Simulation summary

Compound	Symmetry	System	Method	Result
CoNi9Pt2	P-3m1, trigonal	-	DFT (r2SCAN)	electronic density of states near the Fermi level (within about 0.4 eV) 0.907 states/eV per atom; degree of spin polarisation around EF -66.27 %; arithmetic mean of the Voigt and Reuss shear moduli 102.7 GPa; Young's modulus (Voigt–Reuss–Hill average) 265.4 GPa; largest on-site spin moment 2.008 Bohr magnetons; E_mix (ref. PtNi3 and CoNi3, both Pm-3m) -2.406 meV atom⁻¹
SnTi3	Pm-3m, cubic	-	N12	electronic density of states near the Fermi level (within about 0.4 eV) 1.535 states/eV per atom
Al4W	Cm, monoclinic	Sb_W defect (11-fold site), sublattice concentration 1/6	DFT (PBEsol)	electronic density of states near the Fermi level (within about 0.4 eV) 0.288 states/eV per atom
CuNb8Rh7	Fmmm, orthorhombic	close dopant pair	r²SCAN+D3(BJ)	electronic density of states near the Fermi level (within about 0.4 eV) 0.801 states/eV per atom; pair interaction energy (negative = attractive) 0.058 eV